Simulation summary

Si6CSn4Ge [P1], As substituting for Sn (site 2 of 4), 1 in 12; r²SCAN; density of states N(E) averaged over approximately EF ± 0.4 eV 0.132 states/eV per atom